DFT results

Sr3Al4 (Cmcm) by r2SCAN meta-GGA → unscreened plasma energy of free electrons 2.63 eV, least unscreened plasma energy over polarisations 1.29 eV, lowest plasmon 11.12 eV, plasmonic quality −ε1/ε2 at 633 nm 0.40, sunlight absorbed by an opaque piece 41 %, daylight through a 10 nm film 31 %
tetragonal SrTi2Bi2O (P4/mmm) by r2SCAN meta-GGA → states at Fermi level with spin-orbit coupling 0.18 per eV per atom